formula & functional & calculated minimum vertical gap between the valence and conduction bands [eV] \\
\hline
α-O5SV & hybrid DFT (HSE06) & 3.57 \\